Simulation summary

crystal & system & functional & Co–O(H) bond length (avg.) [Å] & mean cobalt–oxygen distance for inner-sphere water ligands [Å] & average hydrogen-bond number ⟨N$_{HB}$⟩ (donor: solute, acceptor: outer waters) & mean number of H-bonds accepted by the solute from the outer waters \\
\hline
dication [Co(OH)(H$_{2}$O)$_{5}$]²⁺ in water & S = 0 state in an octahedral environment & B3LYP-D4/C-PCM with 12 explicit outer waters & 1.878 & 1.932 & 10.5 & 2.5 \\